First-principles data

1. tetragonal SrMoO<sub>4</sub>, (001) face, 6.1-Å-thick slab: PBE electron affinity 3.28 eV
2. ordered Sn<sub>0.5</sub>Ge<sub>0.5</sub> (Pmma), (001) face, film thickness: 18.8 Å, termination: H: rVV10 (remark: doubtful) density of states within about 0.2 eV of the Fermi level 0.077 states/eV per atom
3. SnPbSeTe (R3m), Bi-on-Sn substitution, 1 of 7 replaced: rVV10 (remark: doubtful) lattice constant c 22.28 Å
4. InGaAlP3 (P3m1): LDA computed widest gap near the Fermi level 1.077 eV, computed gap between filled and empty levels 1.077 eV
5. beta-AuSe (C2/m), (010) face, 7.5-Å-thick slab: PBEsol mean distance to the nearest neighbour 2.485 Å, distance between the film's outermost nuclei 5.310 Å, shortest distance between two atoms 2.454 Å
6. ordered GaAs<sub>0.5</sub>Sb<sub>0.5</sub> (P3m1), (11-20) face, 8.4-Å-thick slab: PBE electron affinity 3.84 eV
7. BeZn<sub>2</sub>S<sub>3</sub> (P3m1), (11-20) face, 7.3-Å-thick slab: HSE06@PBE computed band gap 4.15 eV
8. ZrCu2Cd (Fm-3m): SevenNet-0 (machine-learned potential) volume 16.4 Å³/atom
9. SrTi<sub>2</sub>B<sub>2</sub>O<sub>7</sub> (R32): revTPSS net magnetic moment 0.17 μB/atom
10. NbW<sub>3</sub>S<sub>8</sub> (Cm), nanosheet, 1 monolayer: LDA (remark: doubtful: it includes the strain energy of another functional's geometry) formation energy -1.09 eV/atom
11. HfSSe (P3m1), Sb-on-S substitution (site 3 of 3), 1 of 12 replaced: PBE+D3(BJ) substitution energy 3.26 eV
12. ordered In<sub>0.5</sub>GaAl<sub>0.5</sub>S<sub>3</sub> (Cm), nanosheet, 2 layers thick: vdW-DF2 (remark: doubtful) electron affinity 5.48 eV